1. the gas-phase ion-pair formation e⁻ + Mn(iPr-amd)2 → Mn(iPr-amd)⁺ + iPr-amd⁻ + e⁻, iPr-amd: N,N'-diisopropylacetamidinato: ωB97M-V//ωB97X-D3(BJ) (remark: not checked against measurements) thermochemical threshold energy at 0 K 8.03 eV
2. gas-phase dissociative electron attachment e⁻ + Ti(NHMe)(NMe2)3 → Ti(NHMe)(NMe2)2 + NMe2⁻: PBE0-D3(BJ)//ωB97X-D3(BJ) (remark: not checked against measurements) thermochemical threshold energy at 0 K 2.82 eV
3. gas-phase ion-pair formation e⁻ + Zr(NMe2)3(SMe) → Zr(NMe2)2(SMe)⁺ + NMe2⁻ + e⁻: PBE0-D3(BJ)//ωB97X-D3(BJ) (remark: not checked against measurements) thermochemical threshold energy at 0 K 8.82 eV
4. gas-phase dissociative ionization e⁻ + GeMe(NMe2) → GeMe + NMe2⁺ (rearranged) + 2 e⁻: PBE0-D3(BJ)//ωB97X-D3(BJ) (remark: not checked against measurements) thermochemical threshold energy at 0 K 9.07 eV
5. gas-phase dissociative ionization e⁻ + P(NMe2)2 → P(NMe2) + NMe2⁺ (rearranged) + 2 e⁻: PBE0-D3(BJ)//ωB97X-D3(BJ) (remark: not checked against measurements) thermochemical threshold energy at 0 K 8.62 eV
6. the gas-phase dissociative electron attachment e⁻ + CoH(iPr-amd) → Co(iPr-amd) + H⁻, iPr-amd: N,N'-diisopropylacetamidinato: ωB97M-V//ωB97X-D3(BJ) (remark: not checked against measurements) thermochemical threshold energy at 0 K 2.33 eV
7. gas-phase dissociative electron attachment e⁻ + Ag(Me-amd) → Ag⁻ + Me-amd, Me-amd: N,N'-dimethylacetamidinato: CCSD(T)//ωB97X-D3(BJ) (remark: not checked against measurements) thermochemical threshold energy at 0 K 0.74 eV
8. the gas-phase dissociative electron attachment e⁻ + SeH(NHtBu) → Se(NHtBu) + H⁻: B2GP-PLYP-D3(BJ)//ωB97X-D3(BJ) (remark: not checked against measurements) thermochemical threshold energy at 0 K 2.11 eV
9. gas-phase EI fragmentation LaCl₃(CO) + e⁻ → [LaCl₂(CO)]⁺ + Cl + 2e⁻: r²SCAN-D4//ωB97X-D3(BJ) (remark: not checked against measurements) thermochemical threshold energy at 0 K 11.15 eV
10. gas-phase ion-pair formation e⁻ + Hf(NMe2)3(SMe) → Hf(NMe2)3⁺ + SMe⁻ + e⁻: PBE0-D3(BJ)//ωB97X-D3(BJ) (remark: not checked against measurements) thermochemical threshold energy at 0 K 7.56 eV
11. gas-phase ion-pair formation e⁻ + RhCp(NCMe) → RhCp⁻ + MeCN⁺ + e⁻, NCMe: acetonitrile: PBE0-D3(BJ)//ωB97X-D3(BJ) (remark: not checked against measurements) thermochemical threshold energy at 0 K 12.74 eV
12. gas-phase dissociative electron attachment e⁻ + Y(NH2)(NMe2)2 → Y(NH2)(NMe2) + NMe2⁻: r²SCAN-D4//ωB97X-D3(BJ) (remark: not checked against measurements) thermochemical threshold energy at 0 K 2.93 eV
13. the gas-phase dissociative electron attachment e⁻ + Ge(NH2)(dmamp) → Ge(NH2) + dmamp⁻, dmamp: 1-dimethylamino-2-methyl-2-propoxo: B2GP-PLYP-D3(BJ)//ωB97X-D3(BJ) (remark: not checked against measurements) thermochemical threshold energy at 0 K 2.30 eV
14. gas-phase dissociative ionization e⁻ + Pt(MeCp)HMe2 → Pt(MeCp)Me2 + H⁺ + 2 e⁻: B2GP-PLYP-D3(BJ)//ωB97X-D3(BJ) (remark: not checked against measurements) thermochemical threshold energy at 0 K 16.44 eV
15. Cr(CO)₃(PF₃)⁺ + CO + 2e⁻ channel in electron ionization of gas-phase Cr(CO)₄(PF₃): ωB97M-V//ωB97X-D3(BJ) (remark: not checked against measurements; far from the other functionals; a ground state's spin is unsure) thermochemical threshold energy at 0 K 7.91 eV
16. gas-phase dissociative electron attachment e⁻ + MnCp(CO)(PH3) → MnCp(PH3)⁻ (as loosely held pieces) + CO: r²SCAN-D4//ωB97X-D3(BJ) (remark: not checked against measurements; a ground state's spin is unsure) thermochemical threshold energy at 0 K 1.61 eV